tetragonal RhPt2Mg3 (P4/mmm) / HSE06 / calculated band gap 0.0 eV
tetragonal Nb4CN2 (I-4m2) / SOGGA / calculated band gap 0.0 eV